Relaxed structures from a DFT study of the aqueous equilibrium [Ru(C6H4O2)2(H2O)2]⁻ + C6H4O2²⁻ ⇌ [Ru(C6H4O2)3]³⁻ + 2 H2O; ligand, in any protonation state: catecholate

They can include metastable forms and fragments. Learned potentials proposed many of the starting structures.

A dissolved species (18 C, 12 H, 6 O and 1 Ru atoms, charge -3, doublet), relaxed in B3LYP-D4 in a continuum of water:
37
pbc="F F F"
Ru -0.17 0.222 0.116
O -0.344 -1.494 -0.994
C 0.867 -1.99 -1.287
C 1.044 -3.182 -2.005
C 2.33 -3.665 -2.293
C 3.456 -2.954 -1.864
C 3.299 -1.759 -1.146
C 2.02 -1.262 -0.846
O 1.829 -0.126 -0.16
H 0.155 -3.729 -2.336
H 2.445 -4.598 -2.853
H 4.461 -3.325 -2.087
H 4.171 -1.194 -0.804
O -0.297 -0.858 1.842
C -1.569 -1.214 2.093
C -1.916 -2.173 3.054
C -3.264 -2.483 3.304
C -4.273 -1.827 2.593
C -3.942 -0.864 1.626
C -2.601 -0.545 1.356
O -2.231 0.372 0.457
H -1.116 -2.673 3.607
H -3.517 -3.237 4.055
H -5.324 -2.063 2.782
H -4.726 -0.344 1.066
O -0.209 1.479 -1.493
C 0.293 2.687 -1.177
C 0.604 3.655 -2.14
C 1.095 4.916 -1.76
C 1.274 5.213 -0.406
C 0.967 4.252 0.573
C 0.48 2.985 0.212
O 0.163 2.043 1.104
H 0.454 3.41 -3.197
H 1.336 5.659 -2.526
H 1.655 6.191 -0.101
H 1.102 4.477 1.635

A dissolved species (18 C, 14 H, 7 O and 1 Ru atoms, charge -3, doublet), relaxed in B3LYP-D4 in a continuum of water:
40
pbc="F F F"
Ru 0.953 -0.201 -0.093
O -0.403 -0.023 1.494
C -1.403 0.785 1.141
C -2.536 0.992 1.946
C -3.574 1.842 1.531
C -3.491 2.501 0.302
C -2.366 2.307 -0.518
C -1.323 1.46 -0.121
O -0.24 1.24 -0.891
H -2.596 0.466 2.904
H -4.447 1.983 2.175
H -4.296 3.163 -0.029
H -2.287 2.812 -1.486
O -0.217 -1.631 -1.005
C -1.271 -2.175 -0.385
C -2.586 -1.868 -0.779
C -3.696 -2.457 -0.163
C -3.507 -3.375 0.874
C -2.207 -3.692 1.288
C -1.093 -3.103 0.68
O 0.151 -3.452 1.112
H -2.717 -1.144 -1.588
H -4.705 -2.195 -0.494
H -4.363 -3.845 1.364
H -2.039 -4.404 2.101
O 2.344 -0.178 -1.665
C 3.28 0.741 -1.414
C 4.329 1.023 -2.307
C 5.294 1.998 -2.009
C 5.223 2.709 -0.807
C 4.184 2.442 0.099
C 3.213 1.471 -0.183
O 2.209 1.192 0.672
H 4.377 0.462 -3.246
H 6.1 2.197 -2.721
H 5.97 3.472 -0.569
H 4.114 2.989 1.045
O 2.036 -1.726 0.753
H 2.712 -2.007 0.117
H 0.875 -2.77 0.876

A dissolved species (18 C, 14 H, 7 O and 1 Ru atoms, charge -3, doublet), relaxed in B3LYP-D4 in a continuum of water:
40
pbc="F F F"
Ru 0.206 0.634 -0.719
O -0.035 -1.442 -0.559
C -0.829 -1.723 0.474
C -1.063 -3.034 0.922
C -1.897 -3.285 2.023
C -2.514 -2.224 2.691
C -2.292 -0.905 2.259
C -1.458 -0.637 1.167
O -1.208 0.617 0.742
H -0.57 -3.858 0.396
H -2.06 -4.315 2.354
H -3.165 -2.413 3.55
H -2.762 -0.062 2.776
O -1.208 0.803 -2.158
C -1.448 2.094 -2.463
C -2.419 2.469 -3.4
C -2.643 3.822 -3.706
C -1.889 4.81 -3.066
C -0.913 4.451 -2.123
C -0.674 3.103 -1.803
O 0.245 2.724 -0.911
H -3 1.682 -3.892
H -3.405 4.095 -4.441
H -2.055 5.867 -3.297
H -0.317 5.219 -1.619
O 1.668 0.632 0.735
C 2.179 -0.507 1.215
C 1.889 -0.942 2.522
C 2.442 -2.116 3.048
C 3.304 -2.888 2.264
C 3.602 -2.478 0.957
C 3.051 -1.308 0.424
O 3.382 -0.947 -0.847
H 1.208 -0.331 3.12
H 2.193 -2.425 4.067
H 3.743 -3.807 2.658
H 4.269 -3.072 0.326
O 1.703 0.544 -2.121
H 2.016 1.447 -2.287
H 2.724 -0.294 -1.274

A dissolved species (18 C, 14 H, 7 O and 1 Ru atoms, charge -3, doublet), relaxed in B3LYP-D4 in a continuum of water:
40
pbc="F F F"
Ru -1.125 0.175 0.154
O 0.067 -0.732 1.62
C -0.25 -2.025 1.72
C 0.395 -2.902 2.61
C 0.032 -4.256 2.682
C -0.984 -4.754 1.861
C -1.642 -3.894 0.966
C -1.292 -2.54 0.884
O -1.908 -1.688 0.041
H 1.19 -2.503 3.249
H 0.55 -4.918 3.382
H -1.271 -5.809 1.912
H -2.44 -4.267 0.317
O -0.281 2.058 0.186
C 0.79 2.302 0.948
C 0.696 3.082 2.116
C 1.821 3.385 2.892
C 3.077 2.902 2.513
C 3.194 2.113 1.362
C 2.074 1.805 0.584
O 2.247 1.049 -0.538
H -0.292 3.459 2.396
H 1.713 4 3.79
H 3.965 3.132 3.108
H 4.167 1.722 1.05
O 0.145 -0.241 -1.409
C -0.381 0.166 -2.589
C 0.308 0.014 -3.797
C -0.254 0.452 -5.008
C -1.519 1.048 -5.004
C -2.221 1.208 -3.8
C -1.675 0.777 -2.576
O -2.313 0.916 -1.414
H 1.297 -0.456 -3.777
H 0.298 0.325 -5.943
H -1.968 1.393 -5.94
H -3.211 1.674 -3.791
O -2.412 0.688 1.631
H -1.978 0.502 2.478
H 1.391 0.637 -0.866

A dissolved species (18 C, 12 H, 6 O and 1 Ru atoms, charge -3, doublet), relaxed in B3LYP-D4 in a continuum of water:
37
pbc="F F F"
Ru 0.016 0.196 0.169
O 1.352 1.45 -0.783
C 2.274 0.722 -1.426
C 3.161 1.264 -2.368
C 4.123 0.456 -2.996
C 4.208 -0.904 -2.683
C 3.332 -1.464 -1.74
C 2.363 -0.672 -1.105
O 1.522 -1.15 -0.176
H 3.088 2.33 -2.604
H 4.802 0.896 -3.732
H 4.953 -1.538 -3.173
H 3.39 -2.526 -1.484
O -0.9 -0.425 -1.563
C -1.599 -1.545 -1.335
C -2.163 -2.315 -2.365
C -2.906 -3.47 -2.073
C -3.095 -3.864 -0.744
C -2.541 -3.104 0.299
C -1.793 -1.949 0.026
O -1.26 -1.182 0.988
H -2.01 -1.995 -3.4
H -3.333 -4.059 -2.889
H -3.672 -4.763 -0.512
H -2.684 -3.401 1.342
O 0.729 0.795 2.039
C -0.044 1.76 2.554
C 0.174 2.309 3.827
C -0.666 3.314 4.337
C -1.737 3.782 3.573
C -1.968 3.247 2.293
C -1.139 2.246 1.767
O -1.318 1.729 0.541
H 1.015 1.934 4.419
H -0.476 3.725 5.333
H -2.397 4.562 3.962
H -2.802 3.607 1.682

A dissolved species (18 C, 14 H, 7 O and 1 Ru atoms, charge -3, doublet), relaxed in B3LYP-D4 in a continuum of water:
40
pbc="F F F"
Ru 0.763 -0.565 0.021
O -0.469 -1.448 1.418
C -1.761 -1.646 1.135
C -2.769 -0.865 1.73
C -4.127 -1.098 1.479
C -4.504 -2.128 0.613
C -3.518 -2.911 -0.001
C -2.159 -2.682 0.24
O -1.241 -3.484 -0.364
H -2.457 -0.068 2.411
H -4.884 -0.475 1.963
H -5.56 -2.324 0.409
H -3.795 -3.718 -0.686
O 2.237 -0.638 1.512
C 2.239 0.511 2.192
C 3.143 0.778 3.235
C 3.113 1.999 3.927
C 2.173 2.976 3.584
C 1.26 2.729 2.545
C 1.277 1.516 1.844
O 0.41 1.25 0.849
H 3.875 0.007 3.498
H 3.828 2.18 4.734
H 2.144 3.929 4.119
H 0.517 3.482 2.265
O -0.632 -0.282 -1.522
C -0.039 0.31 -2.561
C -0.726 0.655 -3.738
C -0.062 1.279 -4.806
C 1.303 1.567 -4.713
C 2.008 1.228 -3.546
C 1.36 0.605 -2.471
O 2.008 0.263 -1.34
H -1.794 0.428 -3.802
H -0.62 1.539 -5.711
H 1.825 2.054 -5.541
H 3.077 1.446 -3.456
O 1.076 -2.45 -0.758
H 1.789 -2.891 -0.274
H -0.31 -3.061 -0.434

A dissolved species (18 C, 14 H, 7 O and 1 Ru atoms, charge -3, doublet), relaxed in B3LYP-D4 in a continuum of water:
40
pbc="F F F"
Ru 0.385 0.77 0.422
O 0.847 -1.223 -0.005
C -0.277 -1.93 -0.128
C -0.284 -3.299 -0.447
C -1.49 -4.006 -0.576
C -2.711 -3.351 -0.389
C -2.725 -1.981 -0.074
C -1.531 -1.26 0.056
O -1.514 0.058 0.332
H 0.676 -3.803 -0.596
H -1.468 -5.071 -0.825
H -3.654 -3.896 -0.487
H -3.672 -1.452 0.07
O -0.212 2.687 1.018
C -0.314 2.725 2.349
C -0.749 3.865 3.048
C -0.841 3.864 4.449
C -0.497 2.719 5.174
C -0.058 1.571 4.495
C 0.04 1.555 3.097
O 0.469 0.472 2.42
H -1.016 4.757 2.474
H -1.183 4.764 4.968
H -0.567 2.712 6.265
H 0.217 0.667 5.047
O 0.271 1.25 -1.582
C 0.704 0.403 -2.522
C -0.192 -0.347 -3.305
C 0.256 -1.207 -4.314
C 1.626 -1.334 -4.562
C 2.538 -0.602 -3.789
C 2.097 0.253 -2.775
O 3.014 0.961 -2.056
H -1.261 -0.24 -3.099
H -0.468 -1.777 -4.904
H 1.991 -2 -5.348
H 3.614 -0.693 -3.963
O 2.346 1.446 0.388
H 2.678 1.201 -1.119
H 2.914 0.773 0.791

A dissolved species (18 C, 12 H, 6 O and 1 Ru atoms, charge -3, quartet), relaxed in B3LYP-D4 in a continuum of water:
37
pbc="F F F"
Ru 0.592 0.031 -0.307
O 1.676 1.282 -1.503
C 2.859 0.76 -1.868
C 3.781 1.431 -2.683
C 4.989 0.81 -3.039
C 5.278 -0.482 -2.583
C 4.364 -1.162 -1.763
C 3.157 -0.551 -1.397
O 2.244 -1.132 -0.6
H 3.543 2.438 -3.035
H 5.702 1.34 -3.677
H 6.217 -0.966 -2.864
H 4.58 -2.17 -1.398
O -0.935 -0.85 -1.947
C -1.872 -1.48 -1.259
C -3.109 -1.879 -1.81
C -4.077 -2.542 -1.04
C -3.831 -2.825 0.307
C -2.608 -2.442 0.882
C -1.63 -1.781 0.128
O -0.444 -1.435 0.656
H -3.3 -1.657 -2.865
H -5.025 -2.835 -1.5
H -4.582 -3.338 0.914
H -2.397 -2.654 1.935
O 1.08 0.88 1.893
C -0.045 1.431 2.318
C -0.285 1.774 3.665
C -1.499 2.349 4.072
C -2.507 2.598 3.137
C -2.295 2.271 1.787
C -1.088 1.7 1.364
O -0.858 1.411 0.072
H 0.505 1.577 4.397
H -1.652 2.598 5.127
H -3.458 3.04 3.448
H -3.072 2.459 1.039

A dissolved species (18 C, 12 H, 6 O and 1 Ru atoms, charge -3, quartet), relaxed in B3LYP-D4 in a continuum of water:
37
pbc="F F F"
Ru 0.282 0.58 -0.099
O 2.106 1.356 -0.59
C 2.094 2.697 -0.69
C 3.22 3.457 -1.032
C 3.133 4.856 -1.095
C 1.922 5.499 -0.816
C 0.786 4.749 -0.475
C 0.859 3.351 -0.414
O -0.191 2.566 -0.116
H 4.162 2.942 -1.246
H 4.017 5.441 -1.363
H 1.855 6.59 -0.862
H -0.167 5.24 -0.258
O 0.872 -1.35 -0.371
C 0.185 -2.073 -1.271
C 0.212 -3.474 -1.266
C -0.483 -4.216 -2.235
C -1.214 -3.546 -3.221
C -1.255 -2.143 -3.239
C -0.569 -1.371 -2.277
O -0.584 -0.05 -2.256
H 0.791 -3.979 -0.486
H -0.451 -5.308 -2.213
H -1.761 -4.112 -3.981
H -1.826 -1.617 -4.011
O 0.638 0.173 2.251
C -0.382 -0.571 2.643
C -0.41 -1.273 3.866
C -1.514 -2.054 4.241
C -2.624 -2.153 3.396
C -2.626 -1.464 2.172
C -1.532 -0.679 1.784
O -1.532 0.009 0.63
H 0.459 -1.193 4.527
H -1.5 -2.588 5.196
H -3.486 -2.763 3.68
H -3.485 -1.528 1.498

A dissolved species (18 C, 14 H, 7 O and 1 Ru atoms, charge -3, quartet), relaxed in B3LYP-D4 in a continuum of water:
40
pbc="F F F"
Ru -0.853 -0.437 -0.684
O 0.665 1.797 1.802
C 0.842 0.661 2.548
C 1.958 0.577 3.379
C 2.181 -0.557 4.177
C 1.27 -1.615 4.123
C 0.146 -1.534 3.292
C -0.121 -0.397 2.492
O -1.189 -0.3 1.726
H 2.662 1.415 3.393
H 3.061 -0.606 4.823
H 1.429 -2.511 4.731
H -0.574 -2.358 3.256
O -2.794 0.115 -1.013
C -2.992 1.424 -0.787
C -4.259 2.024 -0.803
C -4.393 3.402 -0.578
C -3.262 4.191 -0.34
C -1.987 3.604 -0.325
C -1.843 2.23 -0.544
O -0.645 1.606 -0.53
H -5.137 1.398 -0.991
H -5.388 3.857 -0.589
H -3.367 5.265 -0.165
H -1.093 4.207 -0.141
O -0.04 -0.585 -2.958
C 1.086 -1.273 -2.862
C 1.722 -1.882 -3.965
C 2.917 -2.603 -3.82
C 3.511 -2.734 -2.561
C 2.904 -2.137 -1.444
C 1.711 -1.414 -1.572
O 1.14 -0.801 -0.521
H 1.256 -1.779 -4.951
H 3.38 -3.064 -4.698
H 4.441 -3.297 -2.441
H 3.353 -2.227 -0.45
O -1.271 -2.395 -0.68
H -0.517 -2.899 -0.337
H 0.089 1.636 1.008

A dissolved species (18 C, 14 H, 7 O and 1 Ru atoms, charge -3, quartet), relaxed in B3LYP-D4 in a continuum of water:
40
pbc="F F F"
Ru 0.424 -0.732 -1.601
O 0.535 -2.085 -0.121
C -0.334 -2.081 0.918
C 0.024 -1.489 2.136
C -0.843 -1.491 3.24
C -2.096 -2.098 3.114
C -2.47 -2.698 1.904
C -1.62 -2.725 0.766
O -1.969 -3.292 -0.362
H 1.008 -1.022 2.207
H -0.536 -1.022 4.179
H -2.792 -2.109 3.959
H -3.452 -3.176 1.812
O -1.384 0.023 -1.092
C -1.847 0.882 -2.02
C -3.038 1.603 -1.866
C -3.463 2.483 -2.874
C -2.702 2.641 -4.037
C -1.51 1.92 -4.204
C -1.074 1.041 -3.205
O 0.053 0.309 -3.305
H -3.623 1.468 -0.952
H -4.393 3.043 -2.744
H -3.033 3.327 -4.821
H -0.907 2.032 -5.11
O 3.754 -0.825 -0.303
C 3.247 -0.04 0.694
C 3.828 -0.122 1.962
C 3.374 0.679 3.02
C 2.323 1.574 2.8
C 1.735 1.66 1.535
C 2.173 0.868 0.451
O 1.61 0.962 -0.749
H 4.647 -0.831 2.112
H 3.842 0.597 4.004
H 1.955 2.205 3.614
H 0.908 2.353 1.352
O 2.138 -1.603 -2.255
H 3.106 -1.005 -1.05
H 2.401 -1.225 -3.108

A dissolved species with 12 outer waters (18 C, 36 H, 18 O and 1 Ru atoms, charge -3, doublet), relaxed in B3LYP-D4 in a continuum of water:
73
pbc="F F F"
Ru -0.014 0.21 -0.185
O -0.246 -1.517 -1.235
C 0.912 -2.201 -1.292
C 0.983 -3.548 -1.671
C 2.225 -4.204 -1.705
C 3.394 -3.513 -1.369
C 3.334 -2.161 -0.999
C 2.102 -1.497 -0.954
O 1.975 -0.196 -0.636
H 0.06 -4.074 -1.928
H 2.271 -5.258 -1.992
H 4.359 -4.024 -1.391
H 4.241 -1.609 -0.736
O -0.005 -0.898 1.559
C -1.254 -0.987 2.068
C -1.54 -1.706 3.236
C -2.852 -1.765 3.727
C -3.885 -1.105 3.052
C -3.609 -0.378 1.886
C -2.302 -0.309 1.388
O -1.984 0.414 0.294
H -0.723 -2.214 3.755
H -3.063 -2.33 4.638
H -4.909 -1.152 3.431
H -4.404 0.15 1.35
O -0.214 1.47 -1.846
C -0.035 2.758 -1.503
C -0.185 3.81 -2.416
C -0.002 5.139 -2.004
C 0.331 5.423 -0.677
C 0.486 4.377 0.246
C 0.307 3.048 -0.156
O 0.465 2.006 0.697
H -0.447 3.575 -3.451
H -0.124 5.95 -2.727
H 0.472 6.457 -0.352
H 0.75 4.581 1.287
O -1.647 -1.419 -3.477
H -2.227 -0.662 -3.238
H -1.103 -1.524 -2.646
O -2.813 0.889 -2.332
H -2.903 0.59 -1.404
H -1.874 1.201 -2.314
O 3.052 1.447 1.24
H 2.961 0.747 0.552
H 2.152 1.851 1.169
O -2.925 -3.811 -3.779
H -2.454 -4.259 -4.496
H -2.471 -2.935 -3.689
O 2.004 -0.234 3.198
H 2.485 0.403 2.62
H 1.243 -0.52 2.622
O 0.938 -3.495 1.625
H 1.06 -3.76 0.698
H 0.614 -2.562 1.565
O 2.942 0.993 -2.912
H 2.632 0.646 -2.041
H 2.203 0.765 -3.508
O 3.317 -2.687 2.862
H 2.971 -1.785 3.05
H 2.559 -3.103 2.394
O 0.249 1.082 4.949
H -0.286 1.583 4.295
H 0.919 0.625 4.392
O -2.911 2.918 0.721
H -2.257 3.512 0.322
H -2.578 2.011 0.497
O 0.415 0.526 -4.246
H -0.15 -0.271 -4.239
H 0.173 0.956 -3.381
O -0.962 2.554 2.913
H -0.375 2.32 2.147
H -1.826 2.683 2.481

A dissolved species with 12 outer waters (18 C, 36 H, 18 O and 1 Ru atoms, charge -3, doublet), relaxed in B3LYP-D4 in a continuum of water:
73
pbc="F F F"
Ru 0.163 0.087 -0.56
O 0.222 -1.567 -1.731
C 1.382 -2.241 -1.582
C 1.563 -3.55 -2.043
C 2.794 -4.204 -1.851
C 3.84 -3.543 -1.202
C 3.669 -2.229 -0.737
C 2.446 -1.565 -0.914
O 2.214 -0.32 -0.488
H 0.733 -4.053 -2.546
H 2.924 -5.228 -2.209
H 4.798 -4.048 -1.049
H 4.481 -1.707 -0.223
O -0.247 -1.054 1.091
C -1.551 -0.959 1.436
C -2.055 -1.533 2.61
C -3.414 -1.408 2.93
C -4.272 -0.708 2.075
C -3.778 -0.132 0.896
C -2.42 -0.248 0.567
O -1.898 0.285 -0.56
H -1.369 -2.075 3.267
H -3.798 -1.857 3.85
H -5.332 -0.606 2.321
H -4.44 0.416 0.221
O 0.525 1.417 -2.116
C 0.296 2.676 -1.719
C 0.203 3.759 -2.605
C -0.062 5.05 -2.121
C -0.23 5.27 -0.75
C -0.122 4.197 0.151
C 0.141 2.908 -0.322
O 0.278 1.839 0.493
H 0.329 3.579 -3.675
H -0.143 5.883 -2.824
H -0.443 6.274 -0.374
H -0.246 4.352 1.226
O -1.317 -1.774 -3.906
H -2.157 -1.411 -3.539
H -0.713 -1.774 -3.115
O -2.98 2.059 -3.942
H -2.085 1.704 -4.165
H -2.907 2.39 -3.017
O -3.453 -0.463 -2.689
H -2.896 -0.22 -1.907
H -3.452 0.362 -3.222
O -0.32 1.934 3.124
H -0.195 1.944 2.14
H 0.113 1.097 3.381
O -2.976 2.679 -1.213
H -2.339 3.346 -0.912
H -2.571 1.814 -0.94
O 2.422 -4.322 5.231
H 2.513 -3.813 4.385
H 3.325 -4.592 5.453
O 0.583 -3.635 1.166
H 0.921 -3.811 0.272
H 0.265 -2.696 1.118
O 2.795 1.401 1.465
H 1.908 1.755 1.216
H 2.883 0.692 0.781
O 1.422 -0.419 3.11
H 2.017 0.222 2.657
H 0.797 -0.688 2.386
O -0.53 0.865 -4.505
H -0.783 -0.082 -4.42
H -0.089 1.069 -3.635
O 2.631 -2.914 2.898
H 2.302 -1.997 3.052
H 1.974 -3.274 2.257
O 1.984 3.46 3.593
H 2.598 2.958 3.032
H 1.131 2.979 3.477

A dissolved species with 12 outer waters (18 C, 38 H, 19 O and 1 Ru atoms, charge -3, doublet), relaxed in B3LYP-D4 in a continuum of water:
76
pbc="F F F"
Ru 0.274 0.418 -0.382
O -0.829 0.4 1.416
C -1.869 1.252 1.312
C -2.85 1.375 2.307
C -3.912 2.278 2.155
C -4.002 3.07 1.006
C -3.028 2.958 0.003
C -1.964 2.058 0.144
O -1.019 1.913 -0.809
H -2.774 0.753 3.201
H -4.669 2.358 2.94
H -4.828 3.776 0.884
H -3.081 3.569 -0.902
O -1.022 -0.919 -1.23
C -1.843 -1.726 -0.537
C -3.214 -1.446 -0.422
C -4.088 -2.331 0.219
C -3.598 -3.526 0.753
C -2.229 -3.817 0.664
C -1.348 -2.924 0.043
O -0.021 -3.225 -0.008
H -3.582 -0.514 -0.858
H -5.151 -2.088 0.292
H -4.27 -4.231 1.247
H -1.826 -4.742 1.085
O 1.368 0.678 -2.154
C 2.282 1.658 -1.989
C 3.095 2.111 -3.035
C 4.039 3.125 -2.813
C 4.172 3.691 -1.541
C 3.363 3.244 -0.485
C 2.419 2.231 -0.695
O 1.632 1.76 0.297
H 2.981 1.659 -4.024
H 4.667 3.47 -3.638
H 4.904 4.483 -1.363
H 3.456 3.679 0.514
O 1.505 -1.168 0.069
H 2.142 -1.298 -0.65
H 0.564 -2.383 -0.037
O 0.331 1.03 3.854
H -0.064 0.832 2.969
H 0.558 0.14 4.2
O 2.836 -1.168 2.318
H 2.983 -0.214 2.516
H 2.318 -1.168 1.452
O 2.792 1.596 2.713
H 2.412 1.708 1.801
H 1.977 1.488 3.257
O -2.078 1.825 -3.273
H -1.694 1.861 -2.356
H -1.397 1.329 -3.787
O -2.276 4.416 -4.068
H -2.213 3.464 -3.792
H -3.226 4.588 -4.142
O 2.46 -1.647 -2.848
H 2.097 -0.74 -2.645
H 3.138 -1.507 -3.525
O 0.987 -1.697 4.329
H 1.658 -1.583 3.614
H 0.141 -1.852 3.846
O 0.015 0.456 -4.463
H -0.195 -0.496 -4.355
H 0.568 0.628 -3.654
O -0.249 -2.194 -3.473
H 0.725 -2.198 -3.371
H -0.553 -1.736 -2.643
O 3.604 -3.744 2.675
H 3.812 -3.898 3.609
H 3.438 -2.772 2.608
O -1.399 -1.711 2.986
H -1.678 -2.442 2.41
H -1.207 -0.96 2.361
O 0.989 -4.712 2.162
H 0.648 -4.179 1.412
H 1.896 -4.374 2.328

A dissolved species with 12 outer waters (18 C, 38 H, 19 O and 1 Ru atoms, charge -3, doublet), relaxed in B3LYP-D4 in a continuum of water:
76
pbc="F F F"
Ru 0.341 -0.346 -0.128
O -1.014 -0.134 1.435
C -1.992 0.711 1.093
C -3.095 0.974 1.922
C -4.099 1.863 1.514
C -4.013 2.504 0.274
C -2.916 2.255 -0.564
C -1.91 1.368 -0.168
O -0.836 1.1 -0.954
H -3.159 0.463 2.886
H -4.952 2.05 2.172
H -4.796 3.196 -0.047
H -2.83 2.745 -1.537
O -0.873 -1.754 -0.968
C -1.925 -2.278 -0.31
C -3.239 -1.908 -0.633
C -4.336 -2.482 0.019
C -4.128 -3.442 1.013
C -2.823 -3.821 1.352
C -1.724 -3.247 0.705
O -0.466 -3.65 1.044
H -3.381 -1.154 -1.411
H -5.35 -2.175 -0.251
H -4.976 -3.899 1.53
H -2.64 -4.568 2.129
O 1.732 -0.329 -1.715
C 2.542 0.736 -1.594
C 3.427 1.134 -2.605
C 4.235 2.269 -2.438
C 4.171 3.011 -1.257
C 3.295 2.619 -0.231
C 2.484 1.49 -0.389
O 1.61 1.092 0.569
H 3.467 0.549 -3.528
H 4.914 2.569 -3.241
H 4.797 3.897 -1.125
H 3.231 3.186 0.701
O 1.378 -1.861 0.764
H 2.049 -2.216 0.156
H 0.243 -2.943 0.848
O 0.357 -4.23 3.655
H -0.045 -4.136 2.764
H 0.945 -3.444 3.699
O 0.282 -3.417 -2.729
H -0.156 -2.881 -2.015
H 0.443 -2.726 -3.409
O 0.339 3.401 -1.749
H 1.217 3.392 -1.333
H -0.082 2.555 -1.438
O 3.009 0.698 2.888
H 2.745 -0.21 3.154
H 2.516 0.837 2.041
O 0.645 2.67 -4.356
H 0.604 2.99 -3.418
H 1.436 2.109 -4.382
O -0.397 -0.285 4.012
H 0.032 0.583 4.182
H -0.672 -0.234 3.053
O 1.033 2.147 4.229
H 0.656 2.572 3.424
H 1.822 1.675 3.871
O 0.773 -1.02 -4.127
H -0.067 -0.511 -4.084
H 1.213 -0.752 -3.277
O 0.209 3.09 1.741
H -0.72 2.882 1.552
H 0.715 2.371 1.28
O -1.353 0.779 -3.63
H -1.215 0.852 -2.653
H -0.758 1.472 -3.991
O 1.81 -1.811 3.387
H 1.021 -1.294 3.687
H 1.694 -1.859 2.394
O 2.865 -2.777 -1.692
H 2.061 -3.233 -2.023
H 2.579 -1.83 -1.742
